DFT results

formula	space group	system	theory	remark	result
monoclinic In$_5$GaNAs$_5$	Cm, monoclinic	-	LAK	-	mean density of states in a window of roughly ±0.4 eV centred on E$_F$ 0.084 states/eV per atom
orthorhombic InSb	Pmna, orthorhombic	-	hybrid DFT (HSE06)	-	mean density of states in a window of roughly ±0.4 eV centred on E$_F$ 0.443 states/eV per atom
hexagonal Hf$_5$Ge$_3$	P6$_3$/mcm, hexagonal	-	DFT (r2SCAN)	-	mean density of states in a window of roughly ±0.4 eV centred on E$_F$ 0.454 states/eV per atom
hexagonal Cr$_3$GaC$_2$	P6$_3$/mmc, hexagonal	uniaxial strain ε = +0.5% along [11$\bar{2}$0]	DFT (r2SCAN)	-	mean density of states in a window of roughly ±0.4 eV centred on E$_F$ 0.614 states/eV per atom; near-E$_F$ spin polarization 45.44 %; maximum atom-resolved spin moment 1.944 μB
Ti4CoNi3Ge4	I-42m	on the lattice of Zr4CoNi3Ge4	DFT (r2SCAN)	-	mean density of states in a window of roughly ±0.4 eV centred on E$_F$ 0.741 states/eV per atom
rhombohedral Hf$_2$Ti$_2$Cr$_3$N$_7$	R3m, rhombohedral	under 6 GPa	TM	-	mean density of states in a window of roughly ±0.4 eV centred on E$_F$ 0.276 states/eV per atom; near-E$_F$ spin polarization -40.05 %; maximum atom-resolved spin moment 2.207 μB
trigonal VMo$_2$TaSe$_8$	P3m1, trigonal	-	hybrid DFT (HSE06)	-	mean density of states in a window of roughly ±0.4 eV centred on E$_F$ 0.152 states/eV per atom; near-E$_F$ spin polarization 10.51 %; maximum atom-resolved spin moment 1.302 μB
orthorhombic TiNbNi$_2$Cu	Ama2, orthorhombic	-	DFT-PBEsol	-	mean density of states in a window of roughly ±0.4 eV centred on E$_F$ 0.866 states/eV per atom
orthorhombic ordered Nb$_2$MoSi$_{1.5}$Ge$_{0.5}$	Imma, orthorhombic	-	HISS	-	mean density of states in a window of roughly ±0.4 eV centred on E$_F$ 0.442 states/eV per atom
trigonal TiV$_3$Si$_2$C$_6$	P3m1, trigonal	constrained to the TiMo$_3$Si$_2$C$_6$ lattice	hybrid DFT (HSE06)	doubtful: the average over energy may be far from the value at the Fermi level itself, and can even change the other way	mean density of states in a window of roughly ±0.4 eV centred on E$_F$ 0.237 states/eV per atom
Ta2NbW5	Fmmm	-	MS2	-	mean density of states in a window of roughly ±0.4 eV centred on E$_F$ 0.532 states/eV per atom
monoclinic Zr$_8$Co$_4$SnSb$_3$	Cm, monoclinic	-	hybrid DFT (HSE06)	-	mean density of states in a window of roughly ±0.4 eV centred on E$_F$ 0.574 states/eV per atom
cubic Cr$_2$P	Fm$\bar{3}$m, cubic	-	DFT (LDA)	-	mean density of states in a window of roughly ±0.4 eV centred on E$_F$ 1.515 states/eV per atom; near-E$_F$ spin polarization 19.93 %; maximum atom-resolved spin moment 1.229 μB
triclinic LuPd$_3$Au	P$\bar{1}$, triclinic	-	hybrid DFT (HSE06)	-	mean density of states in a window of roughly ±0.4 eV centred on E$_F$ 0.380 states/eV per atom
monoclinic ordered Mo$_{0.5}$W$_{0.5}$Pt$_2$Si$_3$	Pm, monoclinic	-3% (001) biaxial strain	OFR2	-	mean density of states in a window of roughly ±0.4 eV centred on E$_F$ 0.221 states/eV per atom
orthorhombic RhSn$_2$	Cmce, orthorhombic	-	OFR2	doubtful: the average over energy may be far from the value at the Fermi level itself, and can even change the other way	mean density of states in a window of roughly ±0.4 eV centred on E$_F$ 0.381 states/eV per atom